Calculated properties

Cu2Zn0.75Mn0.25SiSe4 in Pmn2_1, random alloy; r2SCAN meta-GGA; mixing energy: 0.4 meV/atom; interaction parameter: 0.015 eV per shared site; net spin moment: 0.00 μB/atom; density: 5.21 g/cm³; volume above Vegard's law: 0.0 %
chalcopyrite CdGeP2 in I-42d, (001) surface, ending in half a plane of P over CdGe; r2SCAN meta-GGA; empty surface states below conduction bottom: 0.31 eV; tensile surface stress averaged over directions: 1.3 N/m
AgGaSiS4 in I-4, Al_Si defect; HSE06 hybrid DFT (remark: further charges may be stable); transition level above valence band (+1/0): 0.00 eV; transition level below conduction band (+1/0): 3.56 eV; transition level above valence band (0/-1): 0.40 eV; transition level below conduction band (0/-1): 3.16 eV
wurtzite CdSe in P63mc, As on Se's site; r2SCAN+rVV10 with HSE06 band edges; transition level above valence band (0/-1): 0.64 eV; transition level below conduction band (0/-1): 0.95 eV; vs measured: CdSe (P63mc): defect level above the valence band = 750 meV (for As, acceptor)